Calculated properties

MgAuAl₄ (C2/m, #12) was studied in EAM (force field), where its atomic volume equals 17.5 A^3/atom.